{"compound": "cesium fluoride (CsF₂)", "space_group": "I4/mmm", "system": "(001) slab, slab thickness = 17.8 Å", "method": "DFT (r2SCAN)", "mean NN distance [Å]": 2.248, "distance between the top and bottom atomic planes of the slab [Å]": 16.41, "minimum interatomic distance [Å]": 1.991}
{"compound": "MgCd₂S₂Se (100) surface", "space_group": "Imm2", "system": "slab thickness = 4.1 Å", "method": "hybrid DFT (HSE06)", "mean NN distance [Å]": 2.434, "distance between the top and bottom atomic planes of the slab [Å]": 4.635, "minimum interatomic distance [Å]": 2.361}